First-principles data

formula; space group; system; method; lattice thermal conductivity along c at 300 K by the Boltzmann equation in HSE06 [W/(m K)]
Ba3Al2N4; Pnna; temperature: 300; HSE06 hybrid DFT; 1.59